DFT results

Within r2SCAN+U, Mg3 Mn2 O5 [I4/mmm, No. 139] is found to have a highest magnetic moment on any atom of 4.18 Bohr magnetons, a magnetisation μ_0M of 0.00 T and a ferromagnetic stabilization energy relative to the lowest competing magnetic order of -67 meV per magnetic atom. Ta3Mn3C [Fd-3m] was studied in GGA-PBEsol, where its highest magnetic moment on any atom equals 1.08 Bohr magnetons, its magnetisation μ_0M equals 0.34 T, its abs(P(E_F)) equals 22 % and its ferromagnetic stabilization energy relative to the lowest competing magnetic order equals 8 meV per magnetic atom.